An In atom (bonded to 6 O at 2.08 to 2.36 Å) in non-crystalline InGaZnO4 formed by cooling at 3 kelvin per picosecond (quenched, defect-free, sample ID 1) was studied in r2SCAN with semicore states (remark: such values missed their lab check, which had only other elements; a learned potential made the glass; the sign means little, as η is near 1), where its QCC C_Q for In-115 equals 256 MHz.